DFT results

GGA-PBEsol gives ordered Sn$_{0.375}$Si$_{0.625}$ in P$\bar{4}$3m, cubic (+1.2% uniaxial deformation along [111]) (remark: without LO-TO splitting) a highest zone-center phonon frequency of 422 cm-1.
PET-OMAD-S (machine-learned potential) predicts that GST-225 (Ge$_{2}$Sb$_{2}$Te$_{5}$) in P1, triclinic (56% unlike-species pairs, P1 ordering) has a volume of 29.8 Å³/atom.